Computed values

Task: estimate the SOGGA result for NbW2Mo4 [C2/m] (at 8 GPa).
Answer: mean atomic volume 15.2 A^3/atom

Q: What does MACE-MPA-0 (machine-learned potential) give for Y2O2Te [I4/mmm]?
A: The mean atomic volume is 19.3 A^3/atom.

Task: estimate the rev-vdW-DF2 result for Sc2STe2 [Cm].
Answer: mean atomic volume 26.1 A^3/atom

Task: estimate the OFR2 result for ZnNi3S4 [P-43m].
Answer: mean atomic volume 16.1 A^3/atom

Q: What does r2SCAN+rVV10 give for HfSn2PtS8 [P3m1] ((0001) in-plane biaxial strain of +1.2%)?
A: The mean atomic volume is 22.3 A^3/atom.

Q: What does HSE give for Ti2IrPtNi2Ga2 [P-4m2]?
A: The mean atomic volume is 13.7 A^3/atom.

Task: estimate the GGA-PBEsol result for Hf3Ti3CoSeS [P-6] ((0001) in-plane biaxial strain of +1.6%).
Answer: mean atomic volume 16.2 A^3/atom

Task: estimate the PET-OMat-S (machine-learned potential) result for Pt5Ag3 [Amm2].
Answer: mean atomic volume 16.2 A^3/atom

Q: What does HSE give for PdIn2 [I4/mcm]?
A: The mean atomic volume is 20.6 A^3/atom.

Task: estimate the PET-OMat-S+D3(BJ) (machine-learned potential) result for Ca2CdPSb [Cmc2_1] (uniaxial [100] strain of -1%).
Answer: mean atomic volume 25.8 A^3/atom

Q: What does SG4 give for Ba3ZnO4 [R-3c]?
A: The mean atomic volume is 18.1 A^3/atom.

Task: estimate the GGA-PBEsol result for CuInSn [F-43m].
Answer: mean atomic volume 21.0 A^3/atom